DFT results

The reaction RuO4 → RuO3* + O* at a full inhibitor layer of diethyl sulfide (bound by Et2S → C2H5S* + C2H5*; 2.2 per nm²) on bare TiN(100) (1.78 nm² cell) was studied in optB88-vdW//r2SCAN+rVV10 (remark: not checked against measurements; an unconfirmed saddle; other bonds change too), where its TS energy relative to separated reactants equals -4.86 eV and its shift of the transition-state energy by the inhibitor, inhibited less uninhibited surface, each at its best site equals 1.21 eV.
The reaction Si(OH)(OtBu)3 → Si(OH)(OtBu)2* + OtBu* (Si(OH)(OtBu)3 = tris(tert-butoxy)(hydroxy)silane) at a full inhibitor layer of butanethiol (bound by BuSH → C4H9S* + ½ H2; 6.1 per nm²) on clean (110) facet of W (supercell area of 1.48 nm²) was studied in r2SCAN+rVV10 (remark: not checked against measurements; a surface atom is drawn up, over an unknown barrier; from a constrained structure, not a true saddle), where its TS energy relative to separated reactants equals 12.63 eV, its E_a from the adsorbed state equals 13.27 eV and its shift of the transition-state energy by the inhibitor, inhibited less uninhibited surface, each at its best site equals 14.50 eV.
MoO2Cl2 adsorbed on a full inhibitor layer of (dimethylamino)dimethyl(3,3,3-trifluoropropyl)silane (bound by SiMe2(C2H4CF3)(NMe2) + H* → SiC5H10F3* + C2H7N; 2.1 per nm²) on amorphous SiO2 with 4.1 OH per nm² (1.45 nm² cell) was studied in optB88-vdW//r2SCAN+rVV10 (remark: not checked against measurements; one patch of a glass that a learned potential made; the slab has a lower form), where its molecular adsorption energy (negative if bound) equals -0.67 eV.
Within transition-state theory on ωB97M-V//r2SCAN+rVV10, tetrakis(dimethylamido)hafnium adsorbed on a full inhibitor layer of 1-octanethiol (bound by OctSH + OH* → C8H17S* + H2O; 4.2 per nm²), less one molecule per cell, on amorphous HfO2 surface with an OH density of 6.7 nm⁻² (supercell area of 1.19 nm²) (remark: not checked against measurements; one patch of a glass that a learned potential made; with estimated vibrations) is found to have a log10 of the molecular desorption rate constant in s⁻¹ at 150 °C of 10.8 and a log10 of the molecular desorption rate constant in s⁻¹ at 250 °C of 12.4.